Calculated properties

According to r2SCAN+rVV10, Ta on the As site (Ta_As) in alpha-As₂Te₃ [C2/m] (Wyckoff position 4i, 6-fold coordinated by Te, average bond length 2.87 Å) (remark: this charge state isn't settled) has a d_NN(Ta–As) at q = -2 of 2.47 angstrom and a distance of the Ta atom from the lattice site, charge -2 of 0.56 angstrom.

According to DD-RSH-CAM, Ta on Al's site in In3AlAs4 [P-43m] (an ordered alloy) has a d_NN(Ta–As) at q = +2 of 2.48 angstrom and a distance of the Ta atom from the lattice site, charge +2 of 0.01 angstrom.

According to HSE06 hybrid DFT, Ta on the Ga site (Ta_Ga) in GaAs has a d_NN(Ta–As) at q = +2 of 2.47 angstrom, a distance of the Ta atom from the lattice site, charge +2 of 0.12 angstrom, a d_NN(Ta–As) at q = +1 of 2.49 angstrom, a distance of the Ta atom from the lattice site, charge +1 of 0.09 angstrom, a d_NN(Ta–As) at q = 0 of 2.49 angstrom and a distance of the Ta atom from the lattice site, charge 0 of 0.04 angstrom.

At the DD-RSH-CAM level, Ta on the Ga site (Ta_Ga) in CuAu-I AlGaAs₂ (ordered alloy) shows a d_NN(Ta–As) at q = +2 of 2.46 angstrom, a distance of the Ta atom from the lattice site, charge +2 of 0.04 angstrom, a d_NN(Ta–As) at q = +1 of 2.49 angstrom, a distance of the Ta atom from the lattice site, charge +1 of 0.02 angstrom, a d_NN(Ta–As) at q = 0 of 2.51 angstrom and a distance of the Ta atom from the lattice site, charge 0 of 0.02 angstrom.